First-principles data

Calculations on monoclinic EuCrO4(OH) [P2_1/c] with r²SCAN yield a shear modulus of 30.3 GPa, a Young's modulus of 76.4 GPa, a Poisson ratio of 0.26, a density of 4.74 g/cm³, a hydrostatic bulk modulus of 50.3 GPa and a universal anisotropy index of 0.43.

With r²SCAN, we obtain for tetragonal MgTiPd2Bi2 [I-42d] a mean electron effective mass of 0.65 m_e.

Calculations on orthorhombic Y4PtSn8 [Pmm2] with r²SCAN yield a permittivity at 633 nm (ε1) of 0.56 and a permittivity at 633 nm (ε2) of 22.

Calculations on ScH2Br3 [P63/mmc] with r²SCAN+rVV10 yield a distance to the next valence band of 0.31 eV.